DFT results

1. Mn3ZnTe4 (P-43m): r2SCAN+rVV10 shear modulus 14 GPa, Young's modulus 38 GPa
2. ScK5O4 (Pmmn): r2SCAN meta-GGA shear modulus 11 GPa, Young's modulus 30 GPa
3. HgCaBaTe3 (Cmcm): r2SCAN+rVV10 shear modulus 12 GPa, Young's modulus 32 GPa
4. Nb2CuTe4 (P21/m): r2SCAN+rVV10 shear modulus 34 GPa, Young's modulus 87 GPa
5. double perovskite CrMn2SbO6: r2SCAN+U shear modulus 94 GPa, Young's modulus 243 GPa
6. Sn2Ag6Ba (P4/mmm): r2SCAN+rVV10 shear modulus 27 GPa, Young's modulus 71 GPa
7. Ni4Y3Ge4 (Immm): r2SCAN meta-GGA shear modulus 47 GPa, Young's modulus 124 GPa
8. PrNbO4 (C2/c): r2SCAN meta-GGA shear modulus 41 GPa, Young's modulus 109 GPa
9. Zn4RbP3 (R-3m): r2SCAN meta-GGA shear modulus 35 GPa, Young's modulus 87 GPa
10. TlPb4Se5 (I4/mmm): r2SCAN+rVV10 shear modulus 23 GPa, Young's modulus 60 GPa
11. Cr7YNd8O24 (P-1): r2SCAN+U shear modulus 92 GPa, Young's modulus 236 GPa
12. LaPd2Al3 (P6/mmm): r2SCAN meta-GGA shear modulus 58 GPa, Young's modulus 149 GPa
13. guanajuatite (Bi2Se3): r2SCAN+rVV10 shear modulus 14 GPa, Young's modulus 36 GPa [measured: Bi2Se3 (R-3m): Young's modulus = 58.6 GPa (thin film on sapphire, approximate value)]
14. La2C3N6 (C2/c): r2SCAN+rVV10 shear modulus 35 GPa, Young's modulus 93 GPa
15. SnAg7 (Fm-3m): r2SCAN+rVV10 shear modulus 31 GPa, Young's modulus 84 GPa
16. Co7Fe (Im-3m): DFT (PBEsol) shear modulus 53 GPa, Young's modulus 149 GPa
17. CuInTeS (Cc): r2SCAN meta-GGA shear modulus 25 GPa, Young's modulus 65 GPa
18. CoSi4 (I4/mmm): DFT (PBEsol) shear modulus 86 GPa, Young's modulus 218 GPa
19. Na2NbI6 (P321): r2SCAN+rVV10 shear modulus 6 GPa, Young's modulus 16 GPa
20. Hf7AgO16 (P1): r2SCAN meta-GGA shear modulus 103 GPa, Young's modulus 266 GPa
21. SnNi2Se3 (P-3m1): r2SCAN+rVV10 shear modulus 35 GPa, Young's modulus 90 GPa
22. IrAgS2 (P21/m): r2SCAN meta-GGA shear modulus 29 GPa, Young's modulus 80 GPa
23. Ti3MgN4 (C2/m): r2SCAN meta-GGA shear modulus 199 GPa, Young's modulus 476 GPa
24. Cd3Sc2Si (Pmc21): r2SCAN meta-GGA shear modulus 41 GPa, Young's modulus 105 GPa
25. Mo2La2O9 (P1): r2SCAN+rVV10 shear modulus 37 GPa, Young's modulus 99 GPa
26. AlCa2O3Cl (P4/nmm): r2SCAN meta-GGA shear modulus 45 GPa, Young's modulus 107 GPa
27. FeB-type ThSi: r2SCAN meta-GGA shear modulus 38 GPa, Young's modulus 101 GPa
28. FeVTe2 (P21/c): r2SCAN meta-GGA shear modulus 12 GPa, Young's modulus 30 GPa
29. Sn2Zn2SbP3 (C2): r2SCAN+rVV10 shear modulus 38 GPa, Young's modulus 97 GPa
30. TiMg30CaO32 (P4/mmm): r2SCAN+U shear modulus 129 GPa, Young's modulus 306 GPa
31. Ta2SrKO6 (P4/mmm): DFT (PBEsol) shear modulus 111 GPa, Young's modulus 283 GPa
32. olivine-type CdLiAsO4: r2SCAN+rVV10 shear modulus 34 GPa, Young's modulus 90 GPa